Relaxed structures from a DFT study of S on C's site next to interstitial N in SiC (P63mc)

They can include metastable forms and reference structures, such as a clean host or a free molecule. Learned potentials proposed many of the starting structures, and made any amorphous part.

A periodic cell (C79NSSi80, charge -1), relaxed in r2SCAN:
161
Lattice="-6.1558 10.6621 0 7.6947 -2.6655 -10.0771 -12.3115 -5.3311 0" pbc="T T T"
Si 0.004 -5.345 -10.069
Si 1.525 -2.629 -10.075
Si -7.699 2.655 -10.074
Si 1.536 2.658 -10.066
Si -0.008 5.315 -10.064
Si 3.058 5.325 -10.072
Si -3.076 0.158 -10.015
Si -3.073 5.635 -9.993
Si -4.674 2.463 -9.913
Si -1.488 2.467 -9.908
N -3.082 1.885 -9.448
C -6.158 -5.334 -8.197
C -3.077 -5.328 -8.196
C -7.691 -2.67 -8.192
C -4.626 -2.676 -8.195
C -1.525 -2.671 -8.191
C 1.541 -2.663 -8.185
C 4.613 -2.661 -8.19
C -9.242 -0.004 -8.183
C -6.173 -0.005 -8.193
C 0.012 -0.002 -8.177
C 3.081 0 -8.188
C -10.784 2.671 -8.195
C -7.737 2.657 -8.187
C 1.576 2.659 -8.174
C -3.077 5.333 -8.166
C -6.162 5.35 -8.189
C 0.009 5.353 -8.181
C -3.073 -0.112 -8.097
C -4.785 2.711 -8.034
C -1.375 2.71 -8.026
Si -3.079 1.784 -7.676
Si -4.616 -6.217 -7.577
Si -6.155 -3.555 -7.578
Si -0.007 -3.55 -7.56
Si -3.073 -3.543 -7.58
Si -7.698 -0.894 -7.557
Si -4.619 -0.896 -7.561
Si 4.613 -0.887 -7.569
Si -9.257 1.775 -7.56
Si 3.096 1.776 -7.553
Si -7.694 4.437 -7.574
Si 0.001 7.118 -7.559
Si -1.538 -0.906 -7.535
Si 1.539 -0.886 -7.549
Si -6.223 1.768 -7.505
Si 0.065 1.77 -7.488
Si -4.661 4.448 -7.527
Si -1.498 4.45 -7.52
Si 1.539 4.437 -7.549
Si -3.083 7.122 -7.536
C -7.707 -6.226 -5.683
C -9.227 -3.557 -5.654
C -6.158 -3.551 -5.685
C -3.076 -3.545 -5.686
C -10.779 -0.892 -5.653
C -7.704 -0.894 -5.658
C -4.633 -0.861 -5.679
C 1.544 -0.893 -5.652
C -12.315 1.782 -5.666
C -9.244 1.775 -5.666
C -3.075 1.787 -5.674
C -10.772 4.443 -5.686
C -7.681 4.434 -5.685
C -6.16 7.108 -5.66
C -3.088 7.109 -5.66
C -1.525 -0.891 -5.637
C -6.178 1.757 -5.632
C 0.027 1.759 -5.609
C -4.618 4.457 -5.64
C -1.54 4.461 -5.635
Si -6.174 -5.34 -5.095
Si -4.618 -2.62 -5.117
Si -3.076 0.027 -5.066
Si -4.608 2.656 -5.055
Si -9.212 5.325 -5.098
Si -1.549 7.991 -5.051
Si -9.233 -5.333 -5.034
Si -10.763 -2.668 -5.016
Si -7.692 -2.668 -5.037
Si -1.539 -2.662 -5.035
Si -12.312 0.007 -5.025
Si -9.24 0 -5.032
Si -6.165 -0.002 -5.032
Si 0.008 -0.009 -5.013
Si -10.776 2.667 -5.04
Si -7.695 2.657 -5.044
Si -1.545 2.66 -5.048
Si -6.156 5.333 -5.032
Si -3.082 5.333 -5.023
Si -4.624 7.995 -5.033
C -4.616 -2.604 -3.252
C -3.075 0.014 -3.16
C -13.873 2.656 -3.184
C -10.774 2.671 -3.158
C -7.684 2.664 -3.178
C -4.616 2.669 -3.154
C -12.33 5.32 -3.213
C -9.218 5.322 -3.214
C -9.229 -5.334 -3.145
C -10.761 -2.662 -3.134
C -7.687 -2.668 -3.14
C -12.308 0.009 -3.142
C -9.233 0.004 -3.145
C -6.155 0.006 -3.146
C 0.005 -0.006 -3.129
C -1.531 2.673 -3.149
C -6.168 5.332 -3.142
C -3.086 5.332 -3.141
C -7.702 7.991 -3.139
C -4.628 7.992 -3.147
Si -10.773 6.255 -2.889
Si -10.767 -4.443 -2.51
Si -7.688 -4.45 -2.501
Si -12.306 -1.769 -2.515
Si -9.227 -1.771 -2.506
Si -6.155 -1.76 -2.537
Si -3.074 -1.753 -2.544
Si -13.856 0.885 -2.518
Si -10.77 0.901 -2.488
Si -7.693 0.896 -2.521
Si -4.613 0.898 -2.525
Si -1.534 0.899 -2.524
Si -15.398 3.546 -2.52
Si -12.337 3.532 -2.541
Si -9.213 3.537 -2.539
Si -6.153 3.551 -2.521
Si -3.076 3.551 -2.522
Si -7.705 6.213 -2.497
Si -4.625 6.215 -2.511
Si -6.162 8.88 -2.507
S -10.769 6.421 -0.815
C -12.451 3.453 -0.709
C -9.099 3.463 -0.706
C -10.771 -4.443 -0.621
C -12.299 -1.766 -0.624
C -9.221 -1.776 -0.618
C -6.173 -1.725 -0.629
C -13.873 0.854 -0.627
C -10.768 0.919 -0.611
C -7.685 0.878 -0.628
C -4.612 0.898 -0.624
C -1.521 0.913 -0.628
C -15.427 3.543 -0.627
C -3.071 3.546 -0.626
C -6.128 3.55 -0.623
C -13.83 6.194 -0.603
C -7.72 6.196 -0.597
C -4.624 6.214 -0.619
C -6.173 8.878 -0.617
C -9.206 8.952 -0.63
Si -10.766 -2.661 -0.006
Si -13.835 -2.648 -0.007
Si -12.294 0.023 -0.007
Si -9.246 0.021 -0.002
Si 0 -0.001 -0.003
Si -3.052 0.054 -0.002
Si -13.907 2.619 -0.016
Si -7.651 2.635 -0.007
Si -4.605 2.672 0
Si -3.086 5.316 -0.003
